β-In0.5Al1.5O3–β-Ga1.5Al0.5O3 heterointerface on β-Ga2O3(001) | a dielectric-dependent hybrid+SOC | electron barrier from the first layer into the second -0.394 eV | computed first layer's gap 6.11 eV | computed second layer's gap 5.39 eV
Fm-3m Al(110) on P63/mmc AgAlO2(10-10) | r2SCAN+rVV10 (remark: this method failed a lab check: work of separation) | work of separation 2.20 J/m²
Rh/CdZnTe2 (110) stack | r²SCAN | interface energy 0.830 J/m²
GaAs (110)/Si (110) interface | r2SCAN+rVV10 | work of separation 2.58 J/m² | shortest distance across 2.36 Å | interface dipole -0.260 eV
Fm-3m Cu(110) on Fm-3m ZrO2(110) | r2SCAN+rVV10 with HSE06 band edges (remark: this method failed a lab check: a barrier's change between two metals on one substrate) | electron barrier 1.21 eV | hole barrier 3.78 eV [measured: Cu on ZrO2: Schottky barrier for electrons = 3.25 eV (ALD film on (100) Si, internal photoemission)]
CaCN2 (01-12) grown on SiSe2 (110) | r2SCAN+rVV10 with HSE06 band edges | valence offset (film less substrate) 0.768 eV | conduction offset (film less substrate) 2.97 eV
LiGa (111)/SiS2 (100) interface | r2SCAN+rVV10 (remark: this method failed a lab check: work of separation) | work of separation 0.214 J/m²
Cmcm YSi(111) on Pm-3m VRh3(110) | r2SCAN+rVV10 | work of separation 4.10 J/m² | shortest distance across 2.32 Å | contact potential -0.535 eV
hexagonal C (0001) contact to CaSe (100), fit 2 | r2SCAN+rVV10 with HSE06 band edges (remark: this method failed a lab check: a barrier's change between two metals on one substrate) | electron barrier 2.17 eV | hole barrier 0.676 eV
InSb0.5625As0.4375–InSb0.6875As0.3125 heterointerface on InSb0.5625As0.4375(001) | HSE06+SOC (remark: a layer has next to no gap) | hole barrier from the first layer into the second -0.111 eV
ZnSe2 (100) grown on KHgF3 (100) | r2SCAN+rVV10 with HSE06 band edges | valence offset (film less substrate) 1.77 eV | conduction offset (film less substrate) 1.26 eV
R-3m RbNdS2(0001) on Fm-3m BaF2(111) | r2SCAN+rVV10 | work of separation 0.265 J/m² | shortest distance across 2.93 Å | interface dipole -0.699 eV